Within N12, stannite Cu2CdGeSe4 in I-42m is found to have a calculated gap between the highest occupied and lowest unoccupied levels of 0.000 eV. In2Ga5PAs6 in Cm was studied in LDA, where its calculated gap between the highest occupied and lowest unoccupied levels equals 0.000 eV.